Simulation summary

diffusion of the pair of substitutional Mg and a vacancy on Al sites along the (211) twin boundary in θ-CuAl2
functional: DFT (PBEsol)
remark: not checked against measurements
segregation energy referenced to the identical defect in bulk CuAl<sub>2</sub> (negative values favor segregation): -0.47 eV